First-principles data

When interstitial H in amorphous InGaZnO4 (mean over O sites bonded to 1 In + 2 Ga + 1 Zn) is calculated with r2SCAN (remark: a learned potential made the glass; not checked against measurements), the energy relative to the average O site (charge +1) is 0.28 eV.